First-principles data

We ran rev-vdW-DF2 on HCOOH* → COOH* + H* on Ru(10-15) (remark: the saddle is mainly another motion than the bond's breaking) and found that its length of the breaking C-H bond in the transition state is 1.14 Å, its imaginary frequency of the transition state (magnitude, rigid slab) is 113 cm⁻¹, its net charge on the adsorbate at the saddle point (Bader partitioning) is -0.38 e and its ZPE(TS) − ZPE(reactant state) is -0.06 eV.
When the reaction CH2* → CH* + H* on Si-terminated CoSi2(111) is calculated with rev-vdW-DF2, the length of the breaking C-H bond in the transition state is 1.86 Å, the imaginary frequency of the transition state (magnitude, rigid slab) is 767 cm⁻¹, the net charge on the adsorbate at the saddle point (Bader partitioning) is -1.36 e and the ZPE(TS) − ZPE(reactant state) is -0.15 eV.
When the reaction cyclo[CCH(O)CHCH2CHCH]* → cyclo[CCH(O)CHCHCHCH]* + H* on Ir(211) is calculated with rev-vdW-DF2, the length of the breaking C-H bond in the transition state is 1.60 Å, the imaginary frequency of the transition state (magnitude, rigid slab) is 980 cm⁻¹, the net charge on the adsorbate at the saddle point (Bader partitioning) is -0.72 e and the ZPE(TS) − ZPE(reactant state) is -0.16 eV.
When CHC(CF3)O* → CC(CF3)O* + H* on Rh(111) is calculated with rev-vdW-DF2, the length of the breaking C-H bond in the transition state is 1.61 Å, the imaginary frequency of the transition state (magnitude, rigid slab) is 822 cm⁻¹, the net charge on the adsorbate at the saddle point (Bader partitioning) is -0.69 e and the ZPE(TS) − ZPE(reactant state) is -0.13 eV.
When CHCHCCHCH* decomposition to CHCHCCHC* + H* on the Si termination of C49-TiSi2(021) in the a < c < b cell setting is calculated with rev-vdW-DF2, the length of the breaking C-H bond in the transition state is 1.61 Å, the imaginary frequency of the transition state (magnitude, rigid slab) is 1011 cm⁻¹, the net charge on the adsorbate at the saddle point (Bader partitioning) is -3.08 e and the ZPE(TS) − ZPE(reactant state) is -0.16 eV.
When C2H6* → C2H5* + H* on Ni(111) is calculated with rev-vdW-DF2, the length of the breaking C-H bond in the transition state is 1.59 Å, the imaginary frequency of the transition state (magnitude, rigid slab) is 881 cm⁻¹, the net charge on the adsorbate at the saddle point (Bader partitioning) is -0.11 e and the ZPE(TS) − ZPE(reactant state) is -0.15 eV.
We ran rev-vdW-DF2 on *CH3NCCH → *CH2NCCH + *H on the Al/Co-terminated CoAl(110) facet and found that its length of the breaking C-H bond in the transition state is 1.61 Å, its imaginary frequency of the transition state (magnitude, rigid slab) is 489 cm⁻¹, its net charge on the adsorbate at the saddle point (Bader partitioning) is -1.31 e and its ZPE(TS) − ZPE(reactant state) is -0.19 eV.
We ran rev-vdW-DF2 on CCHCHCHCHCC* → CCHCHCCHCC* + H* on Mo(110) and found that its length of the breaking C-H bond in the transition state is 1.61 Å, its imaginary frequency of the transition state (magnitude, rigid slab) is 977 cm⁻¹, its net charge on the adsorbate at the saddle point (Bader partitioning) is -2.77 e and its ZPE(TS) − ZPE(reactant state) is -0.15 eV.